- tetragonal ordered Mg0.5Zn0.5F2 (P-421m, No. 113), +2% (001) biaxial strain: PET-OMat-S (machine-learned potential) atomic volume 12.1 Å^3/atom
- ScIn2AlO6 (R3), -2.4% biaxial strain in the (0001) plane: MACE-MPA-0+D3(BJ) (machine-learned potential) E(ε) − E(0) 15.66 meV atom⁻¹, direction-averaged in-plane stress σip (positive for tension) -9.367 GPa